Computed values

[MACE-MPA-0+D3(BJ) (machine-learned potential)] rhombohedral CdCN₂ (space group R-3m), Ge-on-Cd substitution (Ge_Cd), sublattice concentration 1/16: substitution energy = 0.30 eV